Simulation summary

Task: estimate the detailed balance with unit sticking on optB88-vdW//rev-vdW-DF2 result for HN(CH3)2 adsorbed on the Ru(10-11) surface (remark: the same calculation in rev-vdW-DF2 missed its lab check on binding energies).
Answer: log10 k_des(200 °C) in s⁻¹ 1.3, log10 k_des(300 °C) in s⁻¹ 3.9 and log10 k_des(400 °C) in s⁻¹ 5.8